Computed values

GGA-PBEsol gives BaCoC2O6 in R-3m (spins alternating (10-11) planes) a volume of 12 Å³/atom.